First-principles data

r²SCAN+rVV10 predicts that an I atom (bonded to 2 In of the surface) of reacted SiH2I2 (split into H2ISi (on O) and I (on In)) on (111)-oriented bixbyite In2O3 with a bare surface (coverage 0.56 per nm²) (remark: other products may be lower) has a length of the shortest bond from iodine to surface indium of 3.04 Å, a max. I-In bond length (adsorbate-substrate) of 3.10 Å and a vertical distance above the highest heavy atom of the adsorbate-free surface of 1.2 Å.